Computed values

Y3PdCu2Al3 (space group P-62m) by r²SCAN → reflectivity for light of wavelength 450 nm 47 %, reflectivity for light of wavelength 550 nm 47 %, reflectivity for light of wavelength 633 nm 50 %, reflectivity for light of wavelength 650 nm 51 %